Calculated properties

r2SCAN+rVV10 run on vacuum-separated HfO2 (001) slab containing 6 cation planes and constructed from the non-centrosymmetric orthorhombic structure (space group Pca2_1), polar direction [001], HCl taken up on top and bottom (1 each per 26 Å² cell), faces identified by the polarization of the freshly cut slab (remark: not checked against measurements; the film left that phase as it relaxed, and what it became depends on the search) finished: mean bond length in cation layer 1 (counted from the polarization's positive face) = 2.148 Å, mean bond length in cation layer 2 (counted from the polarization's positive face) = 2.120 Å, mean bond length in cation layer 3 (counted from the polarization's positive face) = 2.123 Å, mean bond length in cation layer 4 (counted from the polarization's positive face) = 2.123 Å, mean bond length in cation layer 5 (counted from the polarization's positive face) = 2.123 Å, mean bond length in cation layer 6 (counted from the polarization's positive face) = 2.104 Å
r2SCAN+rVV10 run on vacuum-separated ZrO2 (001) slab containing 2 cation planes and constructed from the non-centrosymmetric orthorhombic structure (space group Pca2_1), polar axis [001], adsorbed F⁻ on the + face and O → F on the − face, 1 each per 27 Å², faces named by the polarization before relaxation (remark: not checked against measurements; the film left that phase as it relaxed, and what it became depends on the search) finished: mean bond length in cation layer 1 (counted from the polarization's positive face) = 2.040 Å, mean bond length in cation layer 2 (counted from the polarization's positive face) = 2.096 Å
r2SCAN+rVV10 run on a free-standing (111) film of 5 cation layers cut from monoclinic (P21/c) Hf0.5Zr0.5O2, Hf and Zr in alternate planes, bare (remark: not checked against measurements) finished: mean bond length in cation layer 1 (counted from the surface, mean of both faces) = 2.107 Å, mean bond length in cation layer 2 (counted from the surface, mean of both faces) = 2.130 Å, mean bond length in cation layer 3 (counted from the surface, mean of both faces) = 2.131 Å